When the neutral point defect v<sub>Cr</sub> in triclinic LiCrMo<sub>2</sub>O<sub>8</sub> in P-1, #2 (at the Cr-rich extreme) is calculated with r2SCAN+U, the energy of formation is 8.9 eV.
When a neutral La vacancy in La2IrCu3 in Fmmm (La-rich) is calculated with DFT (r2SCAN), the energy of formation is 3.6 eV.
We ran hybrid DFT (HSE06) on the neutral point defect v<sub>Se</sub> in tetragonal ordered ZnSe<sub>0.5</sub>S<sub>0.5</sub> in P-4m2, #115 (at the Se-rich extreme) and found that its energy of formation is 3.8 eV.
We ran DFT (r2SCAN) on the neutral point defect v<sub>Co</sub> in tetragonal Y<sub>2</sub>CoAl<sub>4</sub>Ge<sub>2</sub> in I4/mmm, #139 (at the Co-rich extreme) and found that its energy of formation is 3.1 eV.
We ran r2SCAN+rVV10 on a neutral In vacancy in Pm2InTe in Cmcm (In-rich) and found that its energy of formation is 2.6 eV.
When the neutral point defect v<sub>Bi</sub> in rhombohedral Ag<sub>2</sub>Bi<sub>4</sub>Te<sub>7</sub> in R-3m, #166 (at the Bi-rich extreme) is calculated with r2SCAN+rVV10, the energy of formation is 0.1 eV.
When the neutral point defect v<sub>O</sub> in cubic MgMo<sub>2</sub>O<sub>4</sub> in Fd-3m, #227 (at the O-rich extreme) is calculated with r2SCAN+U, the energy of formation is 5.4 eV.
When a neutral Zn vacancy in Na2Zn11Mo12O48 in P1 (Zn-rich) is calculated with r2SCAN+U, the energy of formation is 6.5 eV.
We ran DFT (r2SCAN) on the neutral point defect v<sub>S</sub> in monoclinic Sc<sub>5</sub>GeS<sub>5</sub> in C2/m, #12 (at the S-rich extreme) and found that its energy of formation is 4.5 eV.
When the neutral point defect v<sub>O</sub> in hexagonal Tl<sub>3</sub>BO<sub>3</sub> (thallium(I) orthoborate) in P6<sub>3</sub>/m, #176 (at the O-rich extreme) is calculated with r2SCAN+rVV10, the energy of formation is 5.0 eV.
We ran DFT (r2SCAN) on the neutral point defect v<sub>C</sub> in monoclinic ZrTi<sub>5</sub>C<sub>6</sub> in C2/m, #12 (at the C-rich extreme) and found that its energy of formation is 0.6 eV.
We ran r2SCAN+rVV10 on a neutral Se vacancy in InGeSe in R-3m (Se-rich) and found that its energy of formation is 2.6 eV.
We ran r2SCAN+rVV10 on the neutral point defect v<sub>Ga</sub> in tetragonal AgGaGeSe<sub>4</sub> in I-4, #82 (at the Ga-rich extreme) and found that its energy of formation is 3.7 eV.
We ran r2SCAN+rVV10 on a neutral Cu vacancy in Cu2CdSnTeSe3 in Cm (Cu-rich) and found that its energy of formation is 0.4 eV.
We ran r2SCAN+rVV10 on the neutral point defect v<sub>Te</sub> in defect chalcopyrite cadmium gallium telluride in I-4, #82 (at the Te-rich extreme) and found that its energy of formation is 2.4 eV.
When the neutral point defect v<sub>O</sub> in monoclinic KTbPdO<sub>3</sub> in C2/m, #12 (at the O-rich extreme) is calculated with DFT (r2SCAN), the energy of formation is 2.7 eV.